{"formula": "Pd-Au-Bi compound PdAuBi8", "sg": "C222, orthorhombic", "case": "-2% equibiaxial strain in (100)", "xc": "rev-vdW-DF2", "DOS within ~0.2 eV of E_F [states/eV per atom]": 0.573}
{"formula": "AlBP2", "sg": "P-4m2, tetragonal", "xc": "PBE", "V/N [Å³ per atom]": 16}
{"formula": "ordered Mg0.5Zn0.5O", "sg": "R-3m, rhombohedral", "case": "ε_[0001] = -2%, uniaxial", "xc": "PBEsol", "average lateral strain [%]": 0.502}
{"formula": "SnPtSe4", "case": "sheet, +2% biaxial strain in its plane", "xc": "PBEsol", "softest optical mode frequency at q = 0 (negative if unstable) [cm-1]": 76.76}
{"formula": "Cu-Sn compound CuSn4", "sg": "Ccce, orthorhombic", "case": "-1.5% equibiaxial strain in (010)", "xc": "PBEsol", "DOS within ~0.2 eV of E_F [states/eV per atom]": 0.449}
{"formula": "lutetium aluminum carbide (LuAl3C3)", "sg": "P63/mmc, hexagonal", "xc": "PBEsol", "formation energy [eV/atom]": -0.4}
{"formula": "hcp Al", "case": "-1% equibiaxial strain in (0001)", "xc": "PBE", "calculated VBM–CBM gap [eV]": 0.0, "expt.": "unstrained Al (phase not stated): band gap = 0 eV (a metal, no gap)"}
{"formula": "MgCuPI", "sg": "P4/mmm", "xc": "r²SCAN", "V/N [Å³ per atom]": 21}